triclinic V₉O₁₇ [P1] was studied in r²SCAN+U, where its VBM offset between the two spin channels equals 1.78 eV and its energy of the other spin channel's band edge above the conduction band minimum equals 1.11 eV.

monoclinic MgAu₂Zn₂Ga₂ [C2/m] was studied in r2SCAN, where its unsigned quadrupole coupling constant (QCC) of Zn equals 5.14 MHz, its frequency of the uppermost Zn NQR line equals 1.54 MHz, its Ga-site Vzz equals 13.3 ×10²¹ V/m², its gallium electric field gradient (EFG) asymmetry parameter equals 0.00, its unsigned quadrupole coupling constant (QCC) of Ga equals 55.2 MHz and its frequency of the uppermost Ga NQR line equals 27.6 MHz.

orthorhombic K₆ZnP₅ [Pmmn] was studied in r²SCAN+rVV10, where its intraband plasma frequency equals 1.09 eV, its vF,rms equals 3.16 ×10⁵ m/s, its ρ0λ product equals 129 ×10⁻¹⁶ Ω m², its ωp,min equals 0.03 eV, its maximum Drude plasma frequency equals 1.88 eV and its ρλ product along the best axis equals 43.7 ×10⁻¹⁶ Ω m².

Within r2SCAN, SrAgIn3 [I4mm] is found to have a lightness (L*) of 80, a CIE 1976 a* coordinate of 4, a CIELAB b* (+ yellow, − blue) of -2 and a C* (CIELAB color) of 4.